Calculated properties

Compound, Space group, Method, Theoretical energy gap [eV]
KLaRuH₆ (potassium lanthanum ruthenium hydride), F-43m, HSE06, 3.4